In(acac)3 adsorbed on bare β-Ga2O3(010), molecularly adsorbed at 0.49 per nm² by r2SCAN+rVV10 (remark: partly dissociated, with a bond stretched by over 18%; the surface is metastable, as it has a lower form) => shortest bond from adsorbate In to surface O 2.13 Å, shortest bond from adsorbate O to surface Ga 1.90 Å, shortest bond from adsorbate C to surface Ga 2.04 Å, shortest bond from adsorbate C to surface O 1.46 Å, largest change in In-O bond length on adsorption 1.428 Å, largest change in C-O bond length on adsorption 0.166 Å
InBr3 adsorbed on α-cristobalite SiO2(101) with 4.9 single silanols per nm², coverage 0.61 per nm², intact by r2SCAN+rVV10 => shortest bond from adsorbate In to surface O 2.23 Å, shortest hydrogen bond (O-H···Br, from the surface's H to the acceptor) 2.42 Å, largest change in Br-In bond length on adsorption 0.050 Å
InMe3 adsorbed on Si(100)-(2×1), with one OH and one H on each dimer, and every OH on the same side of the row, molecularly adsorbed at 0.85 per nm² by r2SCAN+rVV10 => shortest bond from adsorbate In to surface O 2.36 Å, largest change in In-C bond length on adsorption 0.030 Å
InMe3 adsorbed on GaN(0001), with OH on three in four of the top Ga atoms and H2O on the rest, coverage 0.95 per nm², intact by r2SCAN+rVV10 (remark: the slab has an unscreened polarization field; the surface is metastable, as it has a lower form; a bond of the surface opens) => shortest bond from adsorbate In to surface O 2.38 Å, largest change in In-C bond length on adsorption 0.023 Å
InMe3 adsorbed on bare wurtzite ZnO(10-10), molecularly adsorbed at 0.75 per nm² by r2SCAN+rVV10 (remark: partly dissociated, with a bond stretched by over 18%; at best metastable, as a reacted form is lower in r2SCAN+rVV10) => shortest bond from adsorbate In to surface O 2.17 Å, shortest bond from adsorbate C to surface Zn 2.04 Å, largest change in In-C bond length on adsorption 0.433 Å
InCp adsorbed on amorphous InGaZnO4 with 6.9 OH per nm², molecularly adsorbed at 0.86 per nm² by r2SCAN+rVV10 (remark: partly dissociated, with a bond stretched by over 18%; one small patch, and a learned potential made the glass; the surface is metastable, as it has a lower form) => shortest bond from adsorbate In to surface O 2.23 Å, shortest bond from adsorbate C to surface Ga 2.22 Å, largest change in In-C bond length on adsorption 1.261 Å, largest change in C-C bond length on adsorption -0.035 Å